* Ag2Al5 (C2/m): PET-OMat-S (machine-learned potential) (remark: without LO-TO splitting) maximum zone-center phonon frequency (no LO-TO splitting) 331 cm^-1
* WPd8 (I4/mmm, no. 139): GFN1-xTB (tight binding) (remark: without LO-TO splitting) maximum zone-center phonon frequency (no LO-TO splitting) 187 cm^-1
* RhNiAgIn3 (Amm2, no. 38): MACE-MPA-0 (machine-learned potential) (remark: without LO-TO splitting) maximum zone-center phonon frequency (no LO-TO splitting) 177 cm^-1
* Au8Zn2Cd (C2/m, no. 12): MACE-MPA-0 (machine-learned potential) (remark: without LO-TO splitting) maximum zone-center phonon frequency (no LO-TO splitting) 147 cm^-1
* ZrRuCoAl (F-43m, no. 216): PBEsol (remark: without LO-TO splitting) maximum zone-center phonon frequency (no LO-TO splitting) 301 cm^-1
* Fe5RhPd2 (I4/mmm, no. 139): MACE-MPA-0 (machine-learned potential) (remark: without LO-TO splitting) maximum zone-center phonon frequency (no LO-TO splitting) 232 cm^-1
* InAl2N2Sb (Cm): PET-OMAD-S (machine-learned potential) (remark: without LO-TO splitting) maximum zone-center phonon frequency (no LO-TO splitting) 815 cm^-1
* AlRhCu2Ni2 (Imm2, no. 44): PET-OMat-S (machine-learned potential) (remark: without LO-TO splitting) maximum zone-center phonon frequency (no LO-TO splitting) 412 cm^-1
* ordered Hf0.5Zr0.5Si (P4/mmm, no. 123): PET-MAD-S 1.6 (machine-learned potential) (remark: without LO-TO splitting) maximum zone-center phonon frequency (no LO-TO splitting) 378 cm^-1
* ordered Zn0.5Mg0.5Se (Pmc2_1, no. 26): PET-OMAD-S (machine-learned potential) (remark: without LO-TO splitting) maximum zone-center phonon frequency (no LO-TO splitting) 287 cm^-1
* SrZrTi2O7 (C2, no. 5): rigid-ion Morse (force field) (remark: without LO-TO splitting) maximum zone-center phonon frequency (no LO-TO splitting) 882 cm^-1
* Ru5Al3 (Cmmm, no. 65): PET-OMat-S (machine-learned potential) (remark: not the ground state; without LO-TO splitting) maximum zone-center phonon frequency (no LO-TO splitting) 326 cm^-1
* Be2Zn3SSe4 (I-4m2): optPBE-vdW (remark: without LO-TO splitting) maximum zone-center phonon frequency (no LO-TO splitting) 525 cm^-1
* Ag2CuGeSe2Te2 (P1, no. 1): PET-MAD-S 1.6 (machine-learned potential) (remark: without LO-TO splitting) maximum zone-center phonon frequency (no LO-TO splitting) 248 cm^-1
* PbMgSn2Te4 (Cmmm): MACE-MPA-0 (machine-learned potential) (remark: without LO-TO splitting) maximum zone-center phonon frequency (no LO-TO splitting) 163 cm^-1
* C5H8N4O4 (Cc, no. 9): SevenNet-0+D3(BJ) (machine-learned potential) (remark: without LO-TO splitting) maximum zone-center phonon frequency (no LO-TO splitting) 3422 cm^-1